When an O atom (bonded to 2 In and 1 Zn; 3.98 Å from the defect) at an O vacancy holding one H (charge -1; as H on metal; the missing O was bonded to 3 In; nearest metals In at 1.5 Å, In at 2.1 Å, In at 2.4 Å, Zn at 2.4 Å and In at 3.6 Å) in non-crystalline In-Zn oxide of metal composition In:Zn = 2:1 is calculated with DFT (r2SCAN) (remark: not checked against measurements; a learned potential made the glass; it may ionize in a larger cell; metals trap two of the electrons, and in HSE06 such forms are almost never as stable as charge +1; includes a lasting rearrangement of the glass; without the cell's charged background, about 0.2 eV higher per unit of positive charge; with the core hole its sign may differ), the initial-state O 1s binding-energy shift (relative to its element's mean in the defect-free film) is -0.41 eV and the initial-state O 1s binding-energy shift (relative to the same atom without the defect) is 0.06 eV.

We ran DFT (r2SCAN) on an O atom (bonded to 4 Zn; 3.72 Å from the defect) at an O vacancy holding one H (charge +1; as H on metal; the missing O was bonded to 1 In and 3 Zn; nearest metals Zn at 1.9 Å, In at 1.9 Å, Zn at 2.0 Å, Zn at 3.1 Å and Zn at 3.2 Å) in amorphous InGaZnO4 of low density (4.75 g/cm³) (remark: not checked against measurements; a learned potential made the glass; without the cell's charged background, about 0.2 eV higher per unit of positive charge; with the core hole its sign may differ) and found that its initial-state O 1s binding-energy shift (relative to its element's mean in the defect-free film) is 0.12 eV and its initial-state O 1s binding-energy shift (relative to the same atom without the defect) is 0.10 eV.

We ran DFT (r2SCAN) on an O atom (bonded to 3 In and 1 Ga; 2.89 Å from the defect) at an O vacancy (charge 0; the missing O was bonded to 3 In; nearest metals In at 1.9 Å, In at 1.9 Å, In at 2.0 Å, Ga at 3.5 Å and In at 3.8 Å) in amorphous indium gallium zinc oxide with an atomic ratio of In:Ga:Zn = 3:1:1 (remark: not checked against measurements; a learned potential made the glass; with the core hole its sign may differ) and found that its initial-state O 1s binding-energy shift (relative to its element's mean in the defect-free film) is 0.38 eV and its initial-state O 1s binding-energy shift (relative to the same atom without the defect) is 0.14 eV.

We ran DFT (r2SCAN) on an O atom (bonded to 3 In and 1 Ga; 3.04 Å from the defect) at interstitial H (charge -1; as H on metal; nearest metals In at 1.8 Å, In at 2.2 Å, In at 2.5 Å, In at 3.0 Å and In at 3.2 Å) in non-crystalline In-Ga oxide of metal composition In:Ga = 2:1 (remark: not checked against measurements; a learned potential made the glass; usually not the lowest form at this charge; includes a lasting rearrangement of the glass; without the cell's charged background, about 0.2 eV higher per unit of positive charge; with the core hole its sign may differ) and found that its initial-state O 1s binding-energy shift (relative to its element's mean in the defect-free film) is 0.21 eV and its initial-state O 1s binding-energy shift (relative to the same atom without the defect) is 0.12 eV.